Formula & Case & Functional & Remark & Segregation energy from the energetically most favorable site in bulk rhodium (negative if exothermic) [eV] \\
\hline
W diffusion along the coincidence interface of Rh(111) with Si-terminated 3C-SiC(111) & 4:3 coincidence cell, rotation angle 30°, SiC strained by 0.7% and 0.7% & RPBE & the same calculation in r2SCAN missed its lab check; an idealized interface & -0.07 \\